Computed values

formula, symmetry, case, theory, remark, ΔH_f [eV atom⁻¹]
CdHgAsBr, Pmma, "sheet, 1 layer", SG4, doubtful: it includes the strain energy of another functional's geometry, -0.30
tetragonal ruthenium sulfide RuS, P4/nmm, -, r2SCAN+D3(BJ), -, -0.48